Calculated properties

r2SCAN+rVV10 gives Sr2TiGeO6 in P4/mmm, #123 a net spin moment of 0.00 μB per atom.

r²SCAN gives NaC6 in Immm, #71 a net spin moment of 0.00 μB per atom.

r²SCAN gives Li2MgB4H in R-3m, #166 a net spin moment of 0.00 μB per atom.

r²SCAN gives Al2SiB2 in P3m1, #156 a net spin moment of 0.00 μB per atom.

r2SCAN+rVV10 predicts that XeF2 in I4/mmm has a net spin moment of 0.00 μB per atom.

r²SCAN predicts that Ba5Nb3O11 in P4/mmm (remark: the magnetic order is undecided) has a net spin moment of 0.01 μB per atom.

r²SCAN gives AuSn3 in Im-3, #204 a net spin moment of 0.00 μB per atom.

r2SCAN+rVV10 gives In7Ir9S24 in R3, #146 a net spin moment of 0.00 μB per atom.